First-principles data

Calculations on antipolar orthorhombic (Pbca) ZrO2 with Al on 6.25% of the cation sites and compensating vacancies on 1.56% of the O sites (clamped to the polar phase's (001) plane at 0% biaxial strain, in its own lowest orientation, one quasi-random Zr30Al2O63 cell) with r2SCAN+rVV10 (remark: not checked against measurements) yield an energy relative to the polar orthorhombic Pca2_1 film of 9.1 meV per formula unit.